DFT results

Ru deposition on an Ru(0001) substrate by thermal ALD with sequential exposures to Ru(CO)5 and then (CH3)2NNH2 (doses: 10 Pa for 2 s then 100 Pa for 10 s, with 5 s purges) was studied in a mean-field microkinetic model on rev-vdW-DF2 (worse than guessing on published processes) (remark: this model missed its lab check; the model has no sink for the precursor's carbon, so any that stays limits growth; unlimited, CVD-like growth from an endless supply of gas, with solid C favoured), where its net Ru growth per cycle (100 °C) equals 1.6 atoms/nm², its net Ru growth per cycle (200 °C) equals 1400 atoms/nm², its net Ru growth per cycle (300 °C) equals 100000 atoms/nm² and its net Ru growth per cycle (400 °C) equals 130000 atoms/nm².